First-principles data

crystal	symmetry	system	method	result
diopside-type CaMgGe2O6(010) surface	-	outermost layer 2 O, subsurface Ca	DFT-r2SCAN	calculated gap at face 3.57 eV
AgHI2	Pccm	-	DFT-HSE06	calculated layer band gap 4.14 eV